1. orthorhombic La2PtCuGe4 (Amm2, #38): DFT (r2SCAN) electrons per atom (filled shells, Cu 3d) 9.7, band centre from the Fermi level (filled shells, Cu 3d) -3.65 eV, electrons per atom (filled shells, Ge 4s) 1.4, band centre from the Fermi level (filled shells, Ge 4s) -8.84 eV, electrons per atom (filled shells, Ge 4p) 2.8, band centre from the Fermi level (filled shells, Ge 4p) -3.24 eV
2. orthorhombic Y3Pd4Zn4 (Immm, #71): DFT (r2SCAN) electrons per atom (filled shells, Y 4d) 2.1, band centre from the Fermi level (filled shells, Y 4d) -2.49 eV, electrons per atom (filled shells, Pd 4d) 9.4, band centre from the Fermi level (filled shells, Pd 4d) -3.39 eV, electrons per atom (filled shells, Zn 3d) 10, band centre from the Fermi level (filled shells, Zn 3d) -7.36 eV
3. orthorhombic AgSeF5 (Pnma, #62): r2SCAN+rVV10 electrons per atom (filled shells, Ag 4d) 10, band centre from the valence band top (filled shells, Ag 4d) -0.33 eV, electrons per atom (filled shells, Se 4p) 1.7, band centre from the valence band top (filled shells, Se 4p) -6.46 eV, electrons per atom (filled shells, F 2p) 5.4, band centre from the valence band top (filled shells, F 2p) -4.01 eV
4. orthorhombic YFe2BC (Cmcm, #63): DFT (r2SCAN) electrons per atom (filled shells, Y 4d) 2.1, electrons per atom (filled shells, Fe 3d) 6.6, band centre from the Fermi level (filled shells, Fe 3d) -2.73 eV, electrons per atom (filled shells, B 2p) 2.7, band centre from the Fermi level (filled shells, B 2p) -3.25 eV, electrons per atom (filled shells, C 2p) 3.3
5. cubic HfTcFeSb (F-43m, #216): DFT (r2SCAN) electrons per atom (filled shells, Hf 5d) 3.2, band centre from the valence band top (filled shells, Hf 5d) -3.02 eV, electrons per atom (filled shells, Tc 4d) 6.5, band centre from the valence band top (filled shells, Tc 4d) -2.37 eV, electrons per atom (filled shells, Fe 3d) 7.1, band centre from the valence band top (filled shells, Fe 3d) -1.70 eV
6. monoclinic Ba2PrRuO6 (C2/m, #12): DFT (r2SCAN) electrons per atom (filled shells, O 2p) 5.0, band centre from the valence band top (filled shells, O 2p) -2.38 eV
7. trigonal NbWMn4 (P-3m1, #164): DFT (r2SCAN) electrons per atom (filled shells, Nb 4d) 4.4, band centre from the Fermi level (filled shells, Nb 4d) -2.11 eV, electrons per atom (filled shells, W 5d) 5.1, band centre from the Fermi level (filled shells, W 5d) -2.33 eV, electrons per atom (filled shells, Mn 3d) 5.7, band centre from the Fermi level (filled shells, Mn 3d) -2.87 eV
8. La3Rh9P2 (P-3m1): DFT (r2SCAN) electrons per atom (filled shells, P 3p) 3.3, band centre from the Fermi level (filled shells, P 3p) -5.42 eV
9. monoclinic Fe5Ga (C2/m, #12): DFT (r2SCAN) electrons per atom (filled shells, Fe 3d) 6.8, band centre from the Fermi level (filled shells, Fe 3d) -2.38 eV, electrons per atom (filled shells, Ga 4s) 1.3, band centre from the Fermi level (filled shells, Ga 4s) -7.66 eV, electrons per atom (filled shells, Ga 4p) 2.9, band centre from the Fermi level (filled shells, Ga 4p) -3.87 eV
10. monoclinic V9Fe3Ga4 (Pm, #6): DFT (r2SCAN) electrons per atom (filled shells, Ga 4p) 2.7, band centre from the Fermi level (filled shells, Ga 4p) -3.12 eV
11. triclinic Li7W5O16 (P1, #1): r2SCAN+U electrons per atom (filled shells, W 5d) 3.3, band centre from the valence band top (filled shells, W 5d) -4.83 eV, electrons per atom (filled shells, O 2p) 5.0, band centre from the valence band top (filled shells, O 2p) -4.17 eV
12. rhombohedral ZnCr2TiO6 (R3, #146): r2SCAN+U electrons per atom (filled shells, O 2p) 5.0, band centre from the valence band top (filled shells, O 2p) -3.58 eV